Computed values

(100)-oriented Ni2CaAs2 surface (No. 139), 4.1 Å film / PBE / mean nearest-neighbor separation 2.394 Å / film thickness (nucleus to nucleus) 3.085 Å / minimum distance between any two atoms 2.291 Å
rutile RuO2 / PBE (remark: doubtful: it includes the strain energy of another functional's geometry) / ΔEf -1.00 eV atom⁻¹ [observed: formation enthalpy -72.8 kcal/mol (298 K)]